| crystal | space group | case | functional | remark | result |
|---|---|---|---|---|---|
| monoclinic HfO₂ | P2₁/c | defect pair of W incorporated on the Hf sublattice and Sr incorporated on the Hf sublattice (W_{Hf}–Sr_{Hf}), charge -1, spin 1/2, about C1 symmetry, nucleus: O with 1 W at 1.91 Å, 1 Hf at 2.07 Å and 1 Sr at 2.46 Å, 1.91 Å from the atom with the most spin | hybrid DFT (HSE06) | - | ¹⁷O isotropic hyperfine coupling constant 0.30 MHz; anisotropic ¹⁷O hyperfine coupling constant b (A∥ = a + 2b) -10.9 MHz; net unpaired spin inside the atomic Voronoi polyhedron 0.067 electrons; integrated p spin density inside the atomic PAW sphere 0.032 electrons |
| the reaction HF* + O* → OH* + F* on Al/Cu-terminated θ-CuAl2(101) | - | - | r2SCAN+rVV10//rev-vdW-DF2 | not checked against measurements | ΔE of reaction with adsorbates at infinite separation -1.08 eV |
| a-Si:H with C_H = 10 at.% (simulation cell: H₁₂Si₁₀₈) | - | reaction Si-Si + H2S → Si-SH + H-Si of one molecule with one Si-Si bond, at a representative 2.29 Å bond whose attacked Si binds 1 H and 3 Si and whose leaving Si binds 4 Si at 103°, 113° and 123° to the bond | PBE0-D3(BJ) on r2SCAN+rVV10 geometries | a learned potential made the glass; the attacked bond doesn't fully break | theoretical E_g(Γ) at the transition state 2.10 eV; theoretical band gap E_g of the simulation cell (Γ point, product) 1.90 eV |
| amorphous multicomponent oxide with In, Ga and Zn cations in a mole ratio of 2:3:1 | - | O atom (bonded to 1 In and 2 Ga; 3.38 Å from the defect) at interstitial H (charge -1; as H on metal; nearest metals In at 1.7 Å, Zn at 2.7 Å, Zn at 2.9 Å, Ga at 3.3 Å and Ga at 3.8 Å) | DFT (r2SCAN) | such values missed their lab check; a learned potential made the glass; usually not the lowest form at this charge; includes a lasting rearrangement of the glass | NQCC C_Q for ¹⁷O 6.07 MHz; EFG asymmetry parameter η 0.27 |
| RuSi | Pm-3m | in shear on (112) along [11-1], other stresses relaxed | DFT (r2SCAN) | this method missed its lab check; in r2SCAN an instability sets in before the peak | ideal shear strength (first maximum of the true stress) 19.7 GPa; normalized ideal shear strength τ_max/G 0.153 |
| zinc blende GaAs | - | defect pair of B incorporated on the Ga sublattice and an As antisite on the Ga site (B_{Ga}–As_{Ga}), charge +1, spin 1/2, about Cs symmetry, nucleus: As with 3 Ga at 2.46 to 2.47 Å and 1 As at 2.57 Å, 4.5 Å from the atom with the most spin | hybrid DFT (HSE06) | the isotropic part lacks core polarization; in a test radical the isotropic part was over 25% off the all-electron value | ⁷⁵As isotropic hfcc 226 MHz; ⁷⁵As anisotropic hyperfine constant b (A∥ = a + 2b) 71.2 MHz |
| α-Al2O3 | R-3c | C on Al's site next to Y on Al's site, charge 0, spin 1/2, about C1 symmetry, nucleus: Y with 7 O at 1.98 to 2.98 Å, part of the defect, 3.19 Å from the atom with the most spin | PBEsol on HSE06 geometries | the isotropic part lacks core polarization | isotropic hyperfine constant a of yttrium-89 -10.5 MHz; anisotropic ⁸⁹Y hyperfine parameter b (A∥ = a + 2b) -0.78 MHz |
| surface step Si₃H₈(ads) → SiH₃SiH₂(ads) + SiH₃(ads) on Co/Si-terminated CoSi(100) with a preadsorbed Cp coverage of 1.9 nm⁻² | - | simulation cell of 1.56 nm² in the surface plane | r2SCAN+rVV10//rev-vdW-DF2 | not checked against measurements; an adsorbate has partly split; an adsorbed state may be short-lived; it may split as it lands; the slab's lower magnetic state isn't used | ΔE of reaction with adsorbates at infinite separation -0.86 eV |
| rock salt AlN with As on 8.33% of the anion sites | - | stress-free, Al48N44As4 cell | HSE06 on r2SCAN+rVV10 geometries | not checked against measurements | valence-band maximum relative to that of the wurtzite phase, aligned at the anions 1.13 eV; CBO with respect to the wurtzite phase (anion-aligned, positive if higher than in wurtzite) -0.85 eV |
| normal spinel MgAl₂O₄ | - | interstitial Fe atom (Feᵢ) | r2SCAN with HSE06 band edges | a lower state may be missing; such peaks were too low in GaN | peak emission energy E_em for hole capture at charge +1 (if radiative) 3.58 eV |
| mono-F-terminated Ge(111), one F per top-layer Ge | - | etch step (*Ge)3GeF + H2O(g) → (*Ge)2GeF(OH) + *GeH (H2O breaking the Ge-Ge back bond), lateral cell area of 1.25 nm² | r2SCAN+rVV10 | not checked against measurements | adsorption energy before reaction (negative if bound) -0.57 eV; reaction energy referenced to the separated reactants 0.45 eV |
| cubic AuAl₂ | Fm-3m | Nb diffusion by exchange with a vacancy, replacing aluminum, with an aluminum-site vacancy as its partner | DFT (r2SCAN) | - | Bader charge on Nb in the most stable configuration 0.58 e; μ(Nb) in the lowest-energy state 0 μB; relaxation volume in the lowest-energy state 1.7 Å3; d_min(Nb-Al) in the lowest-energy configuration 2.71 Å; d_min(Nb-Au) in the lowest-energy configuration 2.99 Å |
| amorphous In-Ga-Zn oxide (In:Ga:Zn = 3:2:1) | - | O atom (bonded to 2 In and 1 Ga; 2.59 Å from the defect) at interstitial H (charge -1; as H on metal; nearest metals In at 1.8 Å, In at 2.2 Å, Ga at 3.0 Å, Zn at 3.6 Å and In at 3.7 Å) | HSE06 on r2SCAN geometries | such values missed their lab check; a learned potential made the glass; usually not the lowest form at this charge; includes a lasting rearrangement of the glass | NQCC C_Q for ¹⁷O 6.04 MHz |
| monoclinic InGaZnO₄ | P2/m | defect pair of a Ga vacancy and Hf incorporated on the In sublattice (V_{Ga}–Hf_{In}), ordered cations, on the In site with 6 O neighbours (mean 2.19 Å), spin 0 μB at q = +2 and 1 μB at q = +1, metastable configuration at q = +2 and +1 | hybrid DFT (HSE06) | the same atoms are lower as another defect; the spin is unsure; may be a broken-symmetry spin state; such values missed their lab check | emission linewidth at 0 K for electron capture by the +2 charge state 0.48 eV |
| bulk ZnCl2 | Pna21 | etch reaction ZnCl2(s) + 2 SMe2(g) → ZnCl2(SMe2)2(g) | ωB97M-V//r2SCAN+rVV10 | only r2SCAN+rVV10 has a lab check's verdict | overall reaction energy per atom removed -0.03 eV |
| Ga-Zn-O in the amorphous phase (Ga:Zn at. ratio 1:5) | - | Ga atom (bonded to 4 O; 3.20 Å from the defect) at an O vacancy (charge +2; the missing O was bonded to 1 Ga and 3 Zn; nearest metals Zn at 2.2 Å, Zn at 2.4 Å, Zn at 2.8 Å, Ga at 2.9 Å and Ga at 3.1 Å) | DFT (r2SCAN) | such values missed their lab check; a learned potential made the glass; includes a lasting rearrangement of the glass | ⁷¹Ga quadrupolar coupling constant C_Q 17.9 MHz; EFG asymmetry parameter η 0.26 |
| Si(111), with one Br on each top Si atom | - | etch step (*Si)3SiBr + NH3(g) → (*Si)3Si(NH2) + HBr(g) (NH3 replacing Br), 1.15 nm² cell | transition-state theory on r2SCAN+rVV10 | this method missed its lab check on barriers | log10 of the rate of passage through the TS in s⁻¹ per free site from the gas-phase reactant at 1 Torr and 25 °C -23.1; log10 of the rate of passage through the TS in s⁻¹ per free site from the gas-phase reactant at 1 Torr and 250 °C -12.6; log10 of the rate of passage through the TS in s⁻¹ per free site from the gas-phase reactant at 1 Torr and 600 °C -7.0; log10(k/s⁻¹) for barrier crossing from the adsorbed state at 25 °C -16.8 |
| monoclinic ZrO₂ | - | defect pair of N incorporated on the O sublattice and F incorporated on the O sublattice (N_{O}–F_{O}), charge -1, spin 1/2, on the O site with 4 Zr at a mean 2.21 Å and the O site with 3 Zr at a mean 2.09 Å, about C1 symmetry, nucleus: Zr with 7 O at 2.05 to 2.30 Å, 3.3 Å from the atom with the most spin | r2SCAN on HSE06 geometries | hardly checked against measurements for such a metal; the orbital term is left out, and may be large; the isotropic part lacks core polarization; in a test radical the isotropic part was over 25% off the all-electron value | ⁹¹Zr dipolar hyperfine term T (A∥ = a_iso + 2T) -1.72 MHz |
| single Co atom adsorbed on Ag(100) | - | - | RPBE | the same calculation in r2SCAN+rVV10 missed its lab check on metal adatoms | adatom adsorption energy, E_ads = E(slab+atom) − E(slab) − E(atom) -2.159 eV |
| Ti5Si3 | P63/mcm | Cd migration by the vacancy mechanism, on Ti's site, paired with a vacancy of Ti | RPBE on r2SCAN geometries | the same calculation in r2SCAN missed its lab check; an upper bound | diffusion activation energy at constant vacancy concentration 2.29 eV |
| amorphous multicomponent oxide with In, Ga and Zn cations in a mole ratio of 1:3:6 | - | Ga atom (with a share of the trapped electrons; neighbours O at 1.94, 1.94 and 2.08 Å; nearest metal Ga at 2.37 Å; 0.96 Å from the defect) at an O vacancy (charge 0; the missing O was bonded to 2 Ga and 1 Zn; nearest metals Ga at 1.0 Å, Ga at 2.0 Å, Zn at 2.4 Å, Zn at 3.1 Å and Zn at 3.6 Å) | DFT (r2SCAN) | such values missed their lab check; a learned potential made the glass | ⁷¹Ga quadrupolar coupling constant C_Q 26.8 MHz; EFG asymmetry parameter η 0.67 |
| reaction 3 Al(CH3CH(CH2)CH3)3(g) + 2 Ni(PF3)4(g) → Ni2Al3(s) + 9/2 CH3CH(CH3)CH3(g) + 9/2 CH3C(CH2)CH3(g) + 8 PF3(g) | - | - | rev-vdW-DF2 | this method missed its lab check, putting depositions too far uphill | ΔE_elec of reaction 0.62 eV; Gibbs reaction energy at 200 °C, all gases at 1 bar each -8.94 eV; Gibbs reaction energy at 300 °C, all gases at 1 bar each -10.78 eV; Gibbs reaction energy at 400 °C, all gases at 1 bar each -12.57 eV |
| cubic Mo₃Al | Pm-3n | Cd diffusion by exchange with a vacancy, Mo-site species + V_Mo pair, chemical-potential range cut off by elemental precipitation or spontaneous vacancies, stability against other compounds not imposed | RPBE on r2SCAN geometries | the same calculation in r2SCAN missed its lab check; an upper bound; diffusion in real samples may be far faster | Q with thermal equilibrium vacancies (Mo-rich limit) 5.27 eV; Q with thermal equilibrium vacancies (Al-rich limit) 4.97 eV |
| amorphous multicomponent oxide with In, Ga and Zn cations in a mole ratio of 3:1:1 | - | O atom (of a hydroxyl; neighbours In at 2.13 Å (which has 5 O), In at 2.16 Å (5 O); H at 0.983 Å; 0.98 Å from the defect) at interstitial H (charge -1; as a hydroxyl; nearest metals In at 2.4 Å, In at 2.7 Å, In at 2.7 Å, In at 3.0 Å and Ga at 3.2 Å) | LAK on r2SCAN geometries | such values missed their lab check; a learned potential made the glass; the structure isn't a minimum in HSE06; it may ionize in a larger cell; metals trap two of the electrons, and in HSE06 such forms are almost never as stable as charge +1 | NQCC C_Q for ¹⁷O -5.45 MHz; EFG asymmetry parameter η 0.51 |
| alpha-MoO3 | Pnma | interstitial W, in the growth that favours it most, with chemical potentials relative to the elements of -4.62 eV for W | r2SCAN+rVV10 with HSE06 band edges | a lower state may be missing; an unsure finite-size correction; not checked against measurements | formation energy E_f of the defect with charge +6 for a Fermi level at the top of the valence band -9.02 eV; formation energy E_f of the defect with charge +5 for a Fermi level at the top of the valence band -7.71 eV; formation energy for E_F in the middle of the band gap 0.41 eV |
| gas-phase ion-pair formation e⁻ + Y(NH2)(OiPr)2 → Y(OiPr)2⁺ + NH2⁻ + e⁻ | - | - | B2GP-PLYP-D3(BJ)//ωB97X-D3(BJ) | not checked against measurements | minimum energy thermochemically required for the reaction at 0 K 8.66 eV |
| Ru(acac)3 adsorbed on Ru(10-15) precovered with 5.9 CO per nm² | - | 1.69 nm² cell, acac: acetylacetonate | RPBE//rev-vdW-DF2 | the same calculation in rev-vdW-DF2 missed its lab check on clean surfaces | adsorption energy E_ads (negative = bound) 2.42 eV; ΔΔE_ads vs. clean surface (positive = weaker binding) 3.87 eV |
| tetragonal (P42/nmc) HfO2 with Al on 12.5% of the cation sites and W on 6.25% of the cation sites | - | stress-free, one quasi-random Hf26Al4W2O64 cell | DFT (LDA) | the same calculation in r2SCAN+rVV10 missed its lab check; the tetragonal cell is distorted, and is tetragonal only on average | relative energy (polar Pca2_1 phase = 0) -36.8 meV per formula unit |
| amorphous multicomponent oxide with In, Ga and Zn cations in a mole ratio of 1:2:1 | - | O atom (of a hydroxyl; neighbours Ga at 1.87 Å (which has 4 O), Zn at 2.02 Å (4 O); H at 0.970 Å; 0.97 Å from the defect) at interstitial H (charge +1; as a hydroxyl; nearest metals Ga at 2.5 Å, Zn at 2.5 Å, Zn at 2.6 Å, In at 2.8 Å and Ga at 3.0 Å), spectrum broadened by 1 eV, photon energies calibrated using the experimental ZnO peak | LAK with a full core hole on r2SCAN geometries | not checked against measurements; a learned potential made the glass | O K-edge XAS peak cross-section (1st of 2 peaks) 1.09 Mb; O K-edge absorption cross section at the 2nd of 2 peaks 1.34 Mb |
| clean Mo(110) surface | - | band of the antisymmetric C-H stretch of CH3 bonded to Al (2 modes per cell) at the reacting site after the step AlMe2(OiPr) → AlMe(OiPr)* + Me*, lateral cell size 1.1 nm² | DFT-PBEsol | the product may have lower forms | mean length of the bonds involved in the stretch 1.104 Å |
| In-Ga-O in the amorphous phase (In:Ga at. ratio 2:1) | - | O atom (bonded to 2 In and 1 Ga; 2.63 Å from the defect) at an O vacancy holding one H (charge +1; as H on metal; the missing O was bonded to 2 In and 2 Ga; nearest metals In at 1.9 Å, Ga at 2.0 Å, In at 2.1 Å, Ga at 2.9 Å and Ga at 3.6 Å) | DFT (r2SCAN) | such values missed their lab check; a learned potential made the glass; includes a lasting rearrangement of the glass | NQCC C_Q for ¹⁷O 5.04 MHz; EFG asymmetry parameter η 0.04 |
| clean Ge(001)-(2×1) | - | reaction SiH4(g) → SiH3* + H* (dissociative adsorption; SiH3 goes to the Ge atom and H to the B atom) at the two atoms of one dimer (bare Ge and bare B), 2.56 nm² slab cell | RPBE//r2SCAN+rVV10 | r2SCAN+rVV10 missed its lab check on barriers; a higher saddle may lie on the way; the saddle covers only a later part of the step; the saddle covers only part of the step | reverse reaction barrier 1.14 eV |